First-principles data

Calculations on ZrWTc2 (Fm-3m) with DFT (r2SCAN) yield a share of sunlight that a flat surface absorbs of 39 %, a plasmonic quality −ε1/ε2 at 633 nm of 0.00, a reflectance at 633 nm of 65 %, a transmittance of daylight through a film 10 nm thick of 9 %, a contrast of the reflectance between polarisations at 633 nm of 0 points and a mean ε2 of the transitions between bands from 800 to 2500 nm of 39.0.

Calculations on ZnInPO4 (Pna21) with r2SCAN+rVV10 yield a density of 4.45 g/cm³, an energy above competing phases of 37 meV/atom and a cohesive energy of 4.72 eV/atom.

Calculations on KTl4Se2I (I4/mcm) with hybrid DFT (HSE06) yield a calculated least direct gap of 0.68 eV.

Calculations on CaY2Se4 (P2/m) with r2SCAN+rVV10 yield a net magnetic moment of 0.00 μB/atom.

With DFT (r2SCAN), we obtain for TiTcSi4 (P4/mmm) a resistivity at 300 K of a square wire 8 nm wide in r2SCAN of 30.2 μΩ cm.

With r2SCAN+rVV10, we obtain for CsTlCuI3 (Cmcm) (NSP calculation) a formation energy of -0.86 eV/atom.

Calculations on guyanaite (CrO(OH)) (Pmn21) with r2SCAN+rVV10 yield a net magnetic moment of 0.00 μB/atom.

With r2SCAN+D4, we obtain for I-Cu2WS4 a net magnetic moment of 0.00 μB/atom.

With r2SCAN+rVV10, we obtain for NaAgPb2Cl6 (R3) a formation energy of -1.38 eV/atom.

With the Bethe-Salpeter equation (on r2SCAN's bands, from HSE06's gap), we obtain for AlSeCl (Pnma) (gap: HSE06) a photon energy of the first bright exciton (counted from HSE06's gap) of 4.47 eV.

Calculations on CaMgCdN2 (P3m1) with DFT (r2SCAN) yield a mean electron effective mass of 0.16 m_e.

Calculations on NiBe5B2 (I4/mcm) with DFT (r2SCAN) yield a volume of 8.2 Å³/atom.